According to PET-OMAD-S (machine-learned potential), cubic Ba2BiTaO6 (-0.8% biaxial strain in the (001) plane) has a volume of 15.6 Å³/atom.

At the DFT-PBE level, Pt2GeSi (space group Pmma, no. 51) (+1.5% biaxial strain in the (001) plane) shows a density of states within about 0.2 eV of the Fermi level of 0.191 states/eV per atom, an energy relative to the unstrained cell of 4.636 meV/atom and a mean in-plane stress, positive in tension of 3.359 GPa.